Calculated properties

Formula & Symmetry & Case & Functional & net atomic charge of Co from Bader analysis, lowest-energy state [e] & Magnetic moment of Co in the lowest-energy state [μ_B] & Ground-state relaxation volume [Å3] & d_min(Co-Ir) in the lowest-energy configuration [Å] \\
\hline
Ir & Fm-3m & cobalt diffusion via vacancies, substitutional on the Ir site, paired with V_Ir & r²SCAN & 0.57 & 1.96 & -7.6 & 2.69 \\